Computed values

Ag2HfI2Cl4 (P-1) / r2SCAN+rVV10 / bulk modulus 19 GPa
CsTh4Al3Si7 (P-6m2) / r2SCAN / bulk modulus 70 GPa
NdPmF6 (P321) / r2SCAN / bulk modulus 127 GPa
IrTaO5 (Cc) / r2SCAN / bulk modulus 152 GPa
BaSr3In2O6Cl2 (P-421m) / r2SCAN+rVV10 / bulk modulus 84 GPa
GeMoO5 (P4/n) / r2SCAN+U / bulk modulus 42 GPa
ScTc4Ge2 (Pnnm) / PBEsol / bulk modulus 219 GPa
ordered LaAs0.5P0.5 (R-3m) / r2SCAN+rVV10 / bulk modulus 75 GPa
Bi23MoSbAs7Te24 (Cm) / r2SCAN+rVV10 / bulk modulus 27 GPa
LaFe4Co5Si4 (I4/mcm) / r2SCAN / bulk modulus 158 GPa
Cd2Si2AsP3 (C2) / r2SCAN / bulk modulus 79 GPa
LuAl23B48 (P6/mmm) / r2SCAN / bulk modulus 190 GPa
Fe5SiB2 (I4/mcm) / r2SCAN / bulk modulus 205 GPa
La3Ta2N6 (I4/mmm) / r2SCAN / bulk modulus 172 GPa
Ga5V4O16(AsO4)·H2O (P1) / r2SCAN / bulk modulus 14 GPa
BaIrSi (P4/nmm) / PBEsol / bulk modulus 32 GPa
BaMg4Si2 (P42/mnm) / r2SCAN / bulk modulus 48 GPa
chalcopyrite MgSiSb2 / r2SCAN+rVV10 / bulk modulus 50 GPa
Cs2Sr2Ta3O10 (I4/mmm) / r2SCAN+rVV10 / bulk modulus 99 GPa
SrScHf2N4 (R-3m) / r2SCAN / bulk modulus 201 GPa
tantalum mononitride (TaN) (Pm) / r2SCAN / bulk modulus 340 GPa; vs experimental value: TaN (phase not stated): bulk modulus = 288 GPa
Tl3ReO5 (P21) / r2SCAN / bulk modulus 13 GPa
TiFeCo2 (Fm-3m) / r2SCAN / bulk modulus 180 GPa
Li2MgSiTe2Se2 (Pc) / r2SCAN / bulk modulus 31 GPa
RbKHfO2(O2) (Pca21) / r2SCAN / bulk modulus 46 GPa
TiNb3Re2B4 (Pmm2) / r2SCAN / bulk modulus 281 GPa
Pt5Au4 (I4/mmm) / r2SCAN / bulk modulus 214 GPa
Zr30Ag5In12Ga (I422) / r2SCAN / bulk modulus 104 GPa
KNiBO3 (P213) / r2SCAN+U / bulk modulus 68 GPa
Mg2Si3O8 (C2/m) / r2SCAN / bulk modulus 195 GPa
Sc2HfC2Bi2 (R-3m) / r2SCAN+rVV10 / bulk modulus 69 GPa
Ba8Sr7Pb(O2)16 (P1) / r2SCAN / bulk modulus 73 GPa